DFT results

- the transition state of the gas-phase reaction WF6 + SiH(NH2)3 → WHF5 + SiF(NH2)3, singlet path; second reactant: a molecular model of a hydride on nitride; surface modeled: silicon nitride: ωB97X-D3(BJ) imaginary frequency ν‡ (absolute value) 104 cm-1, tungsten–silicon interatomic distance for the additional bond joining the reactants 3.09 Å, MBO(W–Si) for the additional bond between reactants 1 and 2 0.18, q_Hirshfeld (first reactant fragment) -0.18 e
- Ba-substituted perovskite SrTiO3 (1 Ba on Sr sites per 4 formula units), (001) film at +1% biaxial strain, space group Pmm2: r²SCAN+rVV10 (remark: not checked against measurements; for one orientation of the dopants) effective coordination number of Sr 11.8, maximum strontium offset with respect to its site in the ideal structure 0.12 Å, ⟨Ti–X⟩ bond length 1.949 Å, shortest bond distance involving titanium 1.877 Å, effective coordination number of Ti 5.6, maximum titanium offset with respect to its site in the ideal structure 0.14 Å
- one Cd atom on free-standing monolayer h-BN with a divacancy, where it lands: r²SCAN+rVV10 q_Bader(Cd) 0.63 e, local magnetic moment on the Cd atom from Hirshfeld partitioning 0.00 Bohr magnetons, net spin moment 0 Bohr magnetons, nearest-neighbor Cd–N distance 2.02 Å, nearest-neighbor Cd–B distance 2.14 Å
- (110) face of rutile TiO2 without adsorbates, reaction Ti(acac)4* + 4 H* (on O) → Ti vacancy holding 4 H + Ti(acac)4(g) at a top Ti atom (originally bonded to 5 O), surface unit cell of 1.15 nm²: rev-vdW-DF2//r²SCAN+rVV10 (remark: not checked against measurements; a state may be metastable; crowded by its periodic images; sensitive to the slab's thickness) ΔE_des of the etch product 2.41 eV
- EI fragmentation GaI + e⁻ → I⁺ + Ga + 2e⁻ in the gas phase: B2GP-PLYP-D3(BJ)//ωB97X-D3(BJ) (remark: not checked against measurements) 0 K thermochemical limit for the reaction 13.78 eV
- Rh(CH2CHCH) adsorbate on Rh(211): optB88-vdW//rev-vdW-DF2 (remark: the same calculation in rev-vdW-DF2 missed its lab check) energy of formation from Rh(s), CH4(g) and H2(g) 2.32 eV
- one tantalum atom incorporated on the aluminum sublattice of CoAl at 2.1 Å below the Al/Co-terminated (110) face: rev-vdW-DF2 Ta z-coordinate relative to the top atoms of the clean slab (positive towards vacuum) -2.02 Å, Ta off-centering distance 0.10 Å, nearest Ta–Co separation 2.40 Å, nearest Ta–Al separation 2.87 Å, q_Bader(Ta) 0.93 e, maximum host-atom displacement 0.10 Å
- reaction in which H2O2 in water oxidizes the germanium–silicon bond of the SiGe model cluster GeH(GeH3)(SiH3)-SiH3, stepwise oxidative pathway, 1 M etchant, 3 added explicit waters: B3LYP-D4/C-PCM (remark: this method missed its lab check; ωB97M-V's barriers for Ge and SiGe are far above those from measured etch rates) Gibbs free energy rise ΔG (25 °C, between the two barrier-defining points of ωB97M-V) 126.2 kJ mol⁻¹